Computed values

Within r2SCAN, Ti2IrB2 (P4/mbm) is found to have a bulk modulus of 261 GPa.

ScTe (P63/mmc, #194) (nonmagnetic calculation) was studied in r2SCAN, where its bulk modulus equals 67 GPa.

CdTi (P4/mmm, #123) was studied in r2SCAN, where its bulk modulus equals 97 GPa.

Within PBE, F3H2Na (P21/m, #11) is found to have a bulk modulus of 19 GPa.

Within r2SCAN, C4MoTiV2 (P3m1, #156) is found to have a bulk modulus of 316 GPa.

Within r2SCAN, HfOsP (P-62m) is found to have a bulk modulus of 253 GPa.

Within r2SCAN+rVV10, Hg3Te4Zn (I-42m, #121) is found to have a bulk modulus of 45 GPa.

Na2PRh (P4/nmm, #129) was studied in r2SCAN, where its bulk modulus equals 23 GPa.

Lu2Ni2Sn (Immm, #71) was studied in r2SCAN, where its bulk modulus equals 106 GPa.

N5Ta4V (P-6m2, #187) was studied in r2SCAN, where its bulk modulus equals 354 GPa.

Within r2SCAN, P4Rh6Sc (P-6m2, #187) is found to have a bulk modulus of 226 GPa.

TaWC (P3m1) was studied in r2SCAN, where its bulk modulus equals 300 GPa.